Calculated properties

We ran r²SCAN with semicore states on an In atom (bonded to 5 O at 2.01 to 2.30 Å) in a-InGaZnO (In:Ga:Zn = 10:1:1) (melt-quench model no. 3, without defects) (remark: such values missed their lab check, which had only other elements; a learned potential made the glass) and found that its quadrupole coupling C_Q of ¹¹⁵In is -344 MHz.

When CHCHCHCHCHCO* + O* → CCHCHCHCHCO* + OH* on Rh(111) is calculated with r²SCAN+rVV10//rev-vdW-DF2 (remark: not checked against measurements; the slab's lower magnetic state isn't used), the reaction energy (each species adsorbed separately) is -0.01 eV.